Calculated properties

| formula | system | theory | remark | energy to remove a neutral Hf atom to infinity without relaxation [eV] |
|---|---|---|---|---|
| monoclinic HfO2 (-111) slab, initially bare and then modified by exchanging O for 2 Cl (3.1 per nm²) | recoil ejection of Hf from the surface, outward kick perpendicular to the surface on the Hf atom (4 Hf-O plus 2 Hf-Cl surface bonds, 2.33 Å below the top atom), 1.31 nm² supercell at 0 K | RPBE on r2SCAN geometries | not checked against measurements | 20.85 |